First-principles data

PdAuSn in I4mm, on the lattice of AgAuSn; DFT (PBEsol); ρ × λ parallel to the c axis 11.09 10⁻¹⁶ Ω m²